DFT results

[r²SCAN] Zn2Au2Mg3 [Cmmm]: E_f = -0.34 eV/atom
[HSE] VAgK2Se4 [Fddd], Te-for-Se substitution, 1 in 16: theoretical widest band gap in the vicinity of the Fermi level = 1.916 eV, theoretical E_LUMO − E_HOMO = 1.916 eV
[r²SCAN] Sn3Al2Zn3N8 [P-4], neutral Al self-interstitial, 32-atom cell: maximum host-atom displacement = 0.562 Å
[r²SCAN] ordered Cd0.5Zn0.5Se0.75Te0.25 [Pm]: lattice parameter a = 7.342 Å, b-axis length = 4.233 Å, c-axis length = 13.96 Å
[r²SCAN] AlWTi2 [Fm-3m], Nb-for-Ti substitution, 1 in 16: density of states N(E) averaged over approximately EF ± 0.4 eV = 0.605 states/eV per atom
[HSE] Heusler InAg2Sc, Zn-for-Ag substitution, 1 in 16: density of states N(E) averaged over approximately EF ± 0.4 eV = 0.286 states/eV per atom
[r²SCAN] RbMg4Bi3 [P4/mmm], neutral Mg vacancy, 32-atom cell, from the pure elements (remark: doubtful): defect formation enthalpy ΔHf = 1.85 eV
[HSEsol] Nb3WMo8 [Immm], (001) surface, 4.7 Å film: theoretical electronic band gap = 0.00 eV
[WC] ordered CdSe0.2S0.4Te0.4 [Cm] (remark: doubtful: it includes the strain energy of another functional's geometry): mixing energy relative to Cd5S3Te2 and Cd5Se3Te2 in the Imm2 structure = 1.758 meV per atom
[GGA-PBEsol] ordered Sr2Si0.5Ge0.5F8 [C2/m]: mixing energy relative to Sr2SiF8 and Sr2GeF8 in the C2/m structure = 1.286 meV per atom
[GGA-PBEsol] α-cristobalite beryllium difluoride [P4_12_12], (001) facet, 8.3 Å film: valence band maximum below the vacuum level = 9.40 eV
[SCAN+rVV10] GaNi2Ta [Fm-3m], (110) facet, 10.4 Å film: theoretical electronic band gap = 0.00 eV
[GGA-PBEsol] Ga2Ta5C3 [R-3m], Si-for-Ga substitution, 1 in 8: density of states N(E) averaged over approximately EF ± 0.4 eV = 0.288 states/eV per atom
[r²SCAN] Ag3Mg4 [R-3], neutral Ag-on-Mg antisite defect (next to 6 Ag and 2 Mg), 28-atom cell: avg. 1NN radial relaxation around the defect (+ outward, − inward) = -0.019 Å, maximum host-atom displacement = 0.116 Å
[r²SCAN] Rh5Pt7 [C2/m], Ir substituting for Pt (next to 6 Pt and 6 Rh), 1 in 21: ΔE_sub = 0.09 eV
[TASK] zirconium(IV) sulfide, film with its surfaces parallel to the (001) planes, about 13 Å thick, with Te for the outermost S: electron work function = 4.88 eV